We ran hybrid DFT (HSE06) on Nb on W's site beside P on Se's site in free-standing monolayer 2H-WSe2 (remark: such sites, shapes and spins missed their lab check) and found that its P–W bond length to the nearest neighbor (q = -2) is 2.44 angstrom and its Bader (QTAIM) charge of the P atom, q = -2 is -0.72 e.